Computed values

Q: What does r²SCAN give for a Pd interstitial defect (Pdᵢ) in wurtzite AlN in No. 186?
A: The nearest-neighbour distance d_NN of Pd (neighbour: N), charge +4 is 2.07 angstrom, the nearest-neighbour distance d_NN of Pd (neighbour: N), charge +3 is 2.15 angstrom, the nearest-neighbour distance d_NN of Pd (neighbour: N), charge +2 is 2.10 angstrom, the nearest-neighbour distance d_NN of Pd (neighbour: N), charge +1 is 2.10 angstrom, the nearest-neighbour distance d_NN of Pd (neighbour: N), charge 0 is 2.04 angstrom and the nearest-neighbour distance d_NN of Pd (neighbour: N), charge -2 is 2.03 angstrom.

Q: What does HSE give for a Pd interstitial defect (Pdᵢ) in hexagonal GaN?
A: The nearest-neighbour distance d_NN of Pd (neighbour: N), charge +2 is 2.08 angstrom, the nearest-neighbour distance d_NN of Pd (neighbour: N), charge +1 is 1.90 angstrom and the nearest-neighbour distance d_NN of Pd (neighbour: N), charge 0 is 2.00 angstrom.

Q: What does r²SCAN give for Pd replacing Si (PdSi) in beta-Si₃N₄ in No. 176?
A: The nearest-neighbour distance d_NN of Pd (neighbour: N), charge -4 is 2.04 angstrom and the Pd dopant offset from the lattice site at q = -4 is 0.75 angstrom.